Simulation summary

## gaseous SnCl3(OH), name: trichloro(hydroxo)tin
PBE0-D3(BJ)//ωB97X-D3(BJ) results
remark: not checked against measurements
vertical IP: 11.52 eV
adiabatic ionization energy (AIE): 10.88 eV
E(neutral) − E(anion) with both at the neutral equilibrium geometry: 1.06 eV
adiabatic EA: 2.29 eV
anion vertical electron detachment energy (VEDE): 3.64 eV

## gaseous NbO(OMe), name: methoxooxoniobium
r2SCAN-D4//ωB97X-D3(BJ) results
remark: not checked against measurements
vertical IP: 7.17 eV
adiabatic ionization energy (AIE): 6.94 eV
E(neutral) − E(anion) with both at the neutral equilibrium geometry: 0.76 eV